First-principles data

According to DFT-r2SCAN, an In atom (bonded to 5 O; 3.76 Å from the defect) at an O vacancy holding two H (charge 0; as two H on metals; the missing O was bonded to 4 In; nearest metals In at 2.1 Å, In at 2.3 Å, In at 2.3 Å, In at 2.5 Å and Zn at 3.5 Å) in low-density non-crystalline InGaZnO$_4$ (mass density 5.53 g/cm³) (remark: not checked against measurements; a learned potential made the glass; the structure isn't a minimum in HSE06; with the core hole its sign may differ) has an initial-state In 1s core-level binding energy shift relative to the In average in the defect-free film of 0.12 eV and an initial-state In 1s core-level binding energy shift relative to the same atom in the defect-free structure of -0.13 eV.